1. VMgKCl₆ in C2/c, #15: r2SCAN+U+rVV10 volume 26.1 Å^3/atom
2. CaMnCoSi2 in I-4m2: r²SCAN DOS at E_F 0.32 per eV per atom
3. Ce2HfVN5 in Cmc21: HSE06 theoretical band gap in one spin channel 1.29 eV
4. Ir₃Co in Pmm2, #25: r²SCAN PDOS(E_F) of cobalt 3d orbitals per eV per atom of Co 1.07, PDOS(E_F) of iridium 5d orbitals per eV per atom of Ir 0.62
5. BaAsF5 in P-1: r²SCAN F 2p PDOS per atom integrated over occupied states 5.7, F 2p-band center vs. VBM (occupied states) -2.76 eV
6. UK₂Cl₅ in Pnma, #62: r2SCAN+U energy above hull (E_hull) 0.0 meV/atom, mass per unit volume 3.62 g/cm^3
7. SnS₂ in R-3m, #166: r2SCAN+rVV10 VB1–VB2 splitting 0.05 eV
8. AgSCl in Cm: r2SCAN+rVV10 energy above hull (E_hull) 63 meV/atom, energy of cohesion 2.91 eV atom⁻¹, mass per unit volume 4.28 g/cm^3
9. Sc5Ru4Au in P4/mmm: r²SCAN ⟨V_Bader⟩(Sc) 10.2 Å3, ⟨V_Bader⟩(Ru) 23.0 Å3, ⟨V_Bader⟩(Au) 25.4 Å3
10. β-ZrSi: r²SCAN PDOS(E_F) of zirconium 4d orbitals per eV per atom of Zr 0.39, PDOS(E_F) of silicon 3p orbitals per eV per atom of Si 0.058
11. MnMgF₄ in P2₁/c, #14: r2SCAN+U energy offset ΔE to the next same-spin valence band 0.00 eV
12. Zn₄Cu₂Y₃ in C2/m, #12: r²SCAN reflectivity (450 nm) 39 %, reflectivity (550 nm) 69 %, reflectivity (633 nm) 74 %, reflectivity (650 nm) 75 %